Computed values

rev-vdW-DF2 run on MgCu2GeTe4 in I-42m, No. 121 (remark: doubtful: it includes the strain energy of another functional's geometry) finished: energy of formation = -0.25 eV per atom
HSE06@PBE run on Zn3SSeTe in Imm2, (100) surface, 6.1 Å film finished: ionization potential = 5.83 eV
r2SCAN run on W2Al5(100) surface in P4/mbm, No. 127, slab thickness = 13.7 Å finished: work function = 4.59 eV
r²SCAN+rVV10 run on YNi4Zn8 in C2/m, No. 12, Pt_Ni center, 1 out of 8 finished: substitution energy = -0.86 eV
LDA run on D019 WCo3 finished: density of states within about 0.4 eV of the Fermi level = 0.874 states/eV per atom, spin polarisation near the Fermi level = -2.97 %, largest spin moment on one atom = 0.161 μB
HSE06 run on Sc3CoAg2(010) surface in Cmmm, No. 65, slab thickness = 20.5 Å (remark: doubtful: it includes the strain energy of another functional's geometry) finished: surface energy = 1.38 J/m²
HSE06 run on hexalithium uranate in R-3m, No. 166, F_O center, 1 out of 24 (remark: doubtful: it includes the strain energy of another functional's geometry) finished: substitution energy = -1.18 eV
r2SCAN run on NiZnAl4 in I41/amd, (110) surface, 10.2 Å film finished: work function = 4.53 eV